Simulation summary

Task: estimate the PBE+D3 result for elpasolite Cs2LiLaBr6 [Fm-3m, no. 225].
Answer: calculated band gap 3.84 eV

Task: estimate the PW91 result for Ni2Pd [P-6m2].
Answer: calculated band gap 0.00 eV

Task: estimate the DFT-LDA result for ordered Al0.5In0.5N [P3m1, no. 156].
Answer: calculated band gap 0.89 eV
Measurements on Al0.5In0.5N (alloy, wurtzite, P63mc) find an optical gap of 2.56 eV (film, sputtered on sapphire, degenerate n-type 10^20-10^21 cm-3, Burstein-Moss shifted).

Q: What does GW (G0W0@PBE) give for Sc3C2Cl [P-3m1, no. 164]?
A: The calculated band gap is 0.90 eV.

Task: estimate the B3LYP result for BaSrHfTiO6 [Pmm2] (-4.5% biaxial strain in the (001) plane).
Answer: calculated band gap 4.81 eV

Q: What does DFT-LDA give for Co2ZrSi2 [I4/mmm, no. 139] (strained +1.5% in shear between [100] and [001])?
A: The calculated band gap is 0.00 eV.

Q: What does r²SCAN0 give for LiMnPO4 [I-4, no. 82]?
A: The calculated band gap is 6.03 eV.

Task: estimate the RPBE result for Ca4HfN4 [P-1, no. 2] (+1% biaxial strain parallel to (100)).
Answer: calculated band gap 1.29 eV

Task: estimate the GGA-PBE result for WTi3CN3 [P3m1, no. 156] (+1% [11-20] uniaxial strain).
Answer: calculated band gap 0.00 eV

Q: What does SCAN give for CuAu-ordered GaAlAs2 [P-4m2] (-1% biaxial strain in the (001) plane)?
A: The calculated band gap is 1.36 eV.

Task: estimate the HSE06@PBE result for Mg2SiO4 [P-3m1, no. 164] (pressurized to 7.5 GPa).
Answer: calculated band gap 7.11 eV
When Mg2SiO4 (forsterite, Pnma) at ambient pressure is measured, the band gap is 8.4 eV (single crystal).

Q: What does GW (G0W0@PBE) give for 2H-WSe2 [P63/mmc]?
A: The calculated band gap is 1.16 eV.
In experiments on it, the band gap is 1.2 eV (indirect).